Computed values

When a substitutional Au impurity at the Ru site in tetragonal Ti₃MoRu₂ [P4/mmm] (1 in 8) is calculated with DFT-r2SCAN, the a is 3.098 Å, the lattice parameter c is 9.390 Å, the average distance from the impurity site to the 8 nearest atoms is 2.745 Å and the atomic volume change ΔΩ/Ω_0 is 1.245 %. When a substitutional Co impurity at the Rh site in rhombohedral Mg₃Rh₃In [R3̄m] (16.7% Co) is calculated with DFT-r2SCAN, the a is 8.768 Å, the lattice parameter c is 5.345 Å, the average distance from the impurity site to the 8 nearest atoms is 2.663 Å and the atomic volume change ΔΩ/Ω_0 is -1.360 %.